{"formula": "Al₂As₂GaSb", "sg": "I-4m2", "case": "at 1.5 GPa", "xc": "r²SCAN", "cell parameter a [angstrom]": 4.104, "unit-cell edge length c [angstrom]": 17.41, "crystallographic density Dx [g cm⁻³]": 4.477, "mean NN distance [angstrom]": 2.490, "shortest As nearest-neighbour distance [angstrom]": 2.465, "longest As–neighbour distance in the first coordination sphere [angstrom]": 2.472}
{"formula": "L12 GaNi₃", "xc": "WC", "net magnetization [μB/atom]": 0.13, "lab value": "GaNi3 (Pm-3m): saturation moment per atom = 0.122 μB (doped with 1 at.% Fe; printed per Fe atom, magnetization)"}
{"formula": "GeMg₂PtSr", "sg": "I4mm", "xc": "PET-OMat-S (machine-learned potential)", "ΔHf [eV per atom]": -0.64}
{"formula": "CuHfNb", "sg": "P4/nmm", "case": "lattice parameters set to HfMoCu values", "xc": "PBEsol", "remark": "without LO-TO splitting", "ω_max(Γ) [cm⁻¹]": 247}
{"formula": "La2Pd2Si", "sg": "Immm", "xc": "r²SCAN", "remark": "doubtful: the average over energy may be far from the value at the Fermi level itself, and can even change the other way", "density of states within about 0.2 eV of the Fermi energy [states/eV per atom]": 0.373}
{"formula": "NbNi₂TiZn₂", "sg": "P-3m1", "xc": "MS0", "density of states within about 0.2 eV of the Fermi energy [states/eV per atom]": 0.414}
{"formula": "As₄Ga₅N", "sg": "I-4", "xc": "PBEsol", "elastic constant C13 [GPa]": 61.21, "elastic constant C33 [GPa]": 128.0, "elastic constant C44 [GPa]": 63.34, "VRH Poisson's ratio": 0.253, "Vickers hardness predicted by an empirical model [GPa]": 7.413, "polycrystalline longitudinal sound velocity [km s⁻¹]": 5.169}
{"formula": "YBO₃ (yttrium borate)", "sg": "P2₁/m", "xc": "PBEsol", "mean distance d_avg of the 12 nearest atoms from the Y site [angstrom]": 2.560}
{"formula": "MgNZr₃", "sg": "Pmmm", "xc": "r²SCAN", "longest Zr–neighbour distance in the first coordination sphere [angstrom]": 2.251}
{"formula": "GaHfRhRu", "sg": "F-43m", "xc": "MS0", "V/N [Å³ per atom]": 14.9}
{"formula": "AlInSb₂", "sg": "R3m", "case": "(0001) plane strained biaxially by -0.75%", "xc": "TASK", "calculated minimum direct band gap [eV]": 1.413}
{"formula": "Ta2FeZn3", "sg": "R-3m", "xc": "PBEsol+SOC", "remark": "not the ground state", "density of states within about 0.4 eV of the Fermi energy [states/eV per atom]": 0.879, "highest spin magnetic moment among all atomic sites [μ_B]": 1.321, "largest absolute orbital contribution to an atom's magnetic moment [μ_B]": 0.051}